Simulation summary

tetragonal CuYLa2 in P4mm, #99 | DFT (r2SCAN) | elastic constant (C11): 75.0 GPa | elastic constant (C12): 16.9 GPa | elastic constant (C13): 26.4 GPa | elastic constant (C33): 62.3 GPa | elastic constant (C44): 26.7 GPa | elastic constant (C66): 19.2 GPa
Sc3Ir2Cu in Cmmm | DFT (r2SCAN) | elastic constant (C44): 69.5 GPa | elastic constant (C55): 70.1 GPa | elastic constant (C66): 33.8 GPa
orthorhombic ordered Mg0.5Hg0.5Te in Pmn21, #31 | r2SCAN+rVV10 | elastic constant (C44): 18.7 GPa | elastic constant (C55): 19.1 GPa | elastic constant (C66): 7.5 GPa
orthorhombic Ni2SrSi in Pmmn, #59 | DFT (r2SCAN) | elastic constant (C11): 200 GPa | elastic constant (C12): 51.2 GPa | elastic constant (C13): 36.4 GPa | elastic constant (C22): 129 GPa | elastic constant (C23): 51.4 GPa | elastic constant (C33): 113 GPa
Ti6AuIn in Pm-3 | DFT (r2SCAN) | elastic constant (C11): 237 GPa | elastic constant (C12): 69.2 GPa | elastic constant (C44): 65.0 GPa
monoclinic In7Au4Sr3 in C2/m, #12 | DFT (r2SCAN) | elastic constant (C11): 101 GPa | elastic constant (C12): 40.0 GPa | elastic constant (C13): 37.3 GPa | elastic constant (C22): 97.6 GPa | elastic constant (C23): 49.6 GPa | elastic constant (C33): 86.4 GPa
YVO3 in C2/c | r2SCAN+U | elastic constant (C46): -7.5 GPa
monoclinic In4Mg2La3 in C2/m, #12 | DFT (r2SCAN) | elastic constant (C44): 37.9 GPa | elastic constant (C55): 25.8 GPa | elastic constant (C66): 42.4 GPa | elastic constant (C15): -13.0 GPa | elastic constant (C25): 3.3 GPa | elastic constant (C35): -14.6 GPa
monoclinic PuTe2O6 in P21/c, #14 | DFT (r2SCAN) | elastic constant (C46): 0.4 GPa
monoclinic Cr5HfP3 in P21/m, #11 | DFT (r2SCAN) | elastic constant (C46): -0.9 GPa
triclinic C9H14CdKN3O10 in P-1, #2 | r2SCAN+rVV10 | elastic constant (C45): 2.2 GPa | elastic constant (C46): 1.0 GPa | elastic constant (C56): 6.0 GPa
Zr2Si in I4/mcm | DFT (r2SCAN) | elastic constant (C11): 240 GPa | elastic constant (C12): 74.0 GPa | elastic constant (C13): 77.7 GPa | elastic constant (C33): 247 GPa | elastic constant (C44): 116 GPa | elastic constant (C66): 84.2 GPa